{"compound": "tetragonal ordered In0.2Ga0.8P", "space_group": "I-4m2", "method": "DFT-HSE06", "average volume per atom [Å^3/atom]": 21.3}
{"compound": "ZrPtZnIn", "system": "(110) film, about 9 Å thick, with Sn for the outermost In", "method": "DFT-PBEsol", "remark": "doubtful", "work function [eV]": 4.23}
{"compound": "Sc3AuIn2", "space_group": "P4/mmm", "system": "Sn substituting for In, 1 in 8", "method": "MS-B86bl", "DOS within ~0.4 eV of E_F [states/eV per atom]": 0.795}
{"compound": "orthorhombic Nb2MgS4", "space_group": "Pnnm", "method": "DFT-PBEsol", "m_h* (harmonic average over directions) [m_e]": 0.549, "Hill shear modulus [GPa]": 59.11, "E_Hill [GPa]": 146.1, "ν_VRH": 0.236, "longitudinal acoustic velocity (polycrystalline average) [km/s]": 6.131}
{"compound": "tetragonal Pt2CoW", "space_group": "I4/mmm", "system": "Zr_W defect, on 1 of 9 sublattice sites", "method": "N12", "remark": "doubtful: it includes the strain energy of another functional's geometry", "energy of substitution [eV]": -2.42}
{"compound": "(100) tetragonal AlCuPd2 surface", "space_group": "I4/mmm", "system": "10.0 Å slab", "method": "DFT-PBEsol", "DOS within ~0.2 eV of E_F [states/eV per atom]": 0.367}
{"compound": "La3ScLu4S12", "space_group": "Pm", "method": "PET-OMAD-S (machine-learned potential)", "formation energy [eV atom⁻¹]": -1.92}
{"compound": "(010) orthorhombic NiTaP surface", "space_group": "Pnma", "system": "7.1 Å slab", "method": "DFT (LDA)", "DOS within ~0.2 eV of E_F [states/eV per atom]": 0.639}
{"compound": "cubic Cu4RhSc", "space_group": "F-43m", "system": "Sc_Cu⁰ defect, 24-atom simulation cell, with respect to the elemental phases", "method": "DFT-HSE06", "remark": "doubtful: it includes the strain energy of another functional's geometry", "E_f [eV]": 0.08}
{"compound": "(001) orthorhombic ordered Cs0.2Rb0.8Br surface", "space_group": "Immm", "system": "12.2 Å slab", "method": "DFT-HSE06", "⟨d_NN⟩ [Å]": 3.407, "slab thickness between the outermost nuclei [Å]": 9.821, "shortest interatomic distance d_min [Å]": 3.350}
{"compound": "orthorhombic Ru5La2Si4", "space_group": "Fmmm", "method": "PET-OMat-S (machine-learned potential)", "bulk modulus B_0 [GPa]": 144}
{"compound": "orthorhombic Ir5Sc6", "space_group": "Immm", "method": "BEEF-vdW", "average volume per atom [Å^3/atom]": 18.2}